a-In-Ga-O (cation ratio In:Ga = 1:1), O atom (bonded to 1 In and 2 Ga; 3.26 Å from the defect) at an O vacancy (charge 0; the missing O was bonded to 3 In and 1 Ga; nearest metals In at 1.7 Å, In at 2.0 Å, In at 2.4 Å, Ga at 2.4 Å and Ga at 3.4 Å) by LAK on r2SCAN geometries (remark: such values missed their lab check; a learned potential made the glass) -> ¹⁷O quadrupole coupling C_Q (eQV_zz/h) 3.24 MHz
a-In–Ga–Zn–O with cation ratio In:Ga:Zn = 3:2:1, O atom (bonded to 1 In and 2 Ga; 3.91 Å from the defect) at an O vacancy (charge +2; the missing O was bonded to 2 In, 1 Ga and 1 Zn; nearest metals Ga at 2.0 Å, In at 2.1 Å, Zn at 2.2 Å, In at 2.2 Å and In at 3.4 Å) by LAK on r2SCAN geometries (remark: such values missed their lab check; a learned potential made the glass) -> ¹⁷O quadrupole coupling C_Q (eQV_zz/h) 3.89 MHz
a-In–Ga–Zn–O with cation ratio In:Ga:Zn = 1:3:6, O atom (bonded to 2 Ga and 2 Zn at 1.87 to 2.33 Å), pristine structure from quench run 6 by HSE06 on r2SCAN geometries (remark: such values missed their lab check; a learned potential made the glass) -> ¹⁷O quadrupole coupling C_Q (eQV_zz/h) -3.16 MHz
a-In-Ga-O (cation ratio In:Ga = 2:1), O atom (bonded to 3 In and 1 Ga; 3.39 Å from the defect) at an O vacancy holding one H (charge +1; as H on metal; the missing O was bonded to 1 In and 2 Ga; nearest metals In at 1.6 Å, Ga at 1.9 Å, Ga at 3.2 Å, In at 3.2 Å and Ga at 3.3 Å) by DFT (r2SCAN) (remark: such values missed their lab check; a learned potential made the glass; includes a lasting rearrangement of the glass) -> ¹⁷O quadrupole coupling C_Q (eQV_zz/h) 2.24 MHz, electric field gradient asymmetry parameter 0.52
a-Ga-Zn-O (cation ratio Ga:Zn = 5:1), O atom (bonded to 3 Ga; 2.85 Å from the defect) at an O vacancy (charge 0; the missing O was bonded to 3 Ga; nearest metals Ga at 1.5 Å, Ga at 1.5 Å, Ga at 2.0 Å, Ga at 3.2 Å and Zn at 3.3 Å) by LAK on r2SCAN geometries (remark: such values missed their lab check; a learned potential made the glass) -> ¹⁷O quadrupole coupling C_Q (eQV_zz/h) 5.69 MHz
a-In-Zn-O (cation ratio In:Zn = 5:1), O atom (bonded to 2 In and 1 Zn; 1.64 Å from the defect) at interstitial H (charge +1; as a hydroxyl; nearest metals In at 2.5 Å, In at 2.6 Å, In at 2.7 Å, In at 2.8 Å and Zn at 2.9 Å) by DFT (r2SCAN) (remark: such values missed their lab check; a learned potential made the glass; the sign means little, as η is near 1) -> ¹⁷O quadrupole coupling C_Q (eQV_zz/h) 3.17 MHz, electric field gradient asymmetry parameter 0.92
a-In–Ga–Zn–O with cation ratio In:Ga:Zn = 2:1:1, O atom (bonded to 2 In and 1 Ga; 3.52 Å from the defect) at an O vacancy (charge +2; the missing O was bonded to 2 Ga and 1 Zn; nearest metals Ga at 1.8 Å, Zn at 1.9 Å, Ga at 2.7 Å, Ga at 2.7 Å and Ga at 3.4 Å) by DFT (r2SCAN) (remark: such values missed their lab check; a learned potential made the glass) -> ¹⁷O quadrupole coupling C_Q (eQV_zz/h) -4.01 MHz, electric field gradient asymmetry parameter 0.76
a-In-Zn-O (cation ratio In:Zn = 1:1), O atom (bonded to 2 In and 2 Zn at 1.96 to 2.33 Å), pristine structure from quench run 7 by HSE06 on r2SCAN geometries (remark: such values missed their lab check; a learned potential made the glass) -> ¹⁷O quadrupole coupling C_Q (eQV_zz/h) 1.07 MHz
amorphous form of In2O3, O atom (bonded to 4 In; 3.11 Å from the defect) at interstitial H (charge -1; as H on metal; nearest metals In at 1.9 Å, In at 2.0 Å, In at 2.8 Å, In at 3.0 Å and In at 3.3 Å) by LAK on r2SCAN geometries (remark: such values missed their lab check; a learned potential made the glass; usually not the lowest form at this charge) -> ¹⁷O quadrupole coupling C_Q (eQV_zz/h) -2.07 MHz
a-In-Zn-O (cation ratio In:Zn = 1:5), O atom (bonded to 4 Zn; 3.91 Å from the defect) at interstitial H (charge +1; as a hydroxyl; nearest metals Zn at 2.2 Å, Zn at 2.4 Å, Zn at 2.4 Å, Zn at 2.7 Å and In at 2.7 Å) by DFT (r2SCAN) (remark: such values missed their lab check; a learned potential made the glass; includes a lasting rearrangement of the glass) -> ¹⁷O quadrupole coupling C_Q (eQV_zz/h) 2.83 MHz, electric field gradient asymmetry parameter 0.54
a-In–Ga–Zn–O with cation ratio In:Ga:Zn = 4:1:1, O atom (bonded to 1 In, 1 Ga and 1 Zn; 3.16 Å from the defect) at an O vacancy holding one H (charge -1; as H on metal; the missing O was bonded to 2 In, 1 Ga and 1 Zn; nearest metals In at 1.7 Å, Ga at 1.8 Å, Zn at 2.3 Å, In at 2.5 Å and Zn at 3.8 Å) by LAK on r2SCAN geometries (remark: such values missed their lab check; a learned potential made the glass; metals trap two of the electrons, and in HSE06 such forms are almost never as stable as charge +1) -> ¹⁷O quadrupole coupling C_Q (eQV_zz/h) 5.31 MHz
amorphous In-Ga-Zn oxide (In:Ga:Zn = 5:1:3), O atom (bonded to 2 In and 2 Zn; 2.84 Å from the defect) at interstitial H (charge -1; as H on metal; nearest metals Zn at 1.7 Å, In at 1.9 Å, Zn at 2.6 Å, In at 3.2 Å and In at 3.3 Å) by LAK on r2SCAN geometries (remark: such values missed their lab check; a learned potential made the glass; usually not the lowest form at this charge; includes a lasting rearrangement of the glass) -> ¹⁷O quadrupole coupling C_Q (eQV_zz/h) 2.39 MHz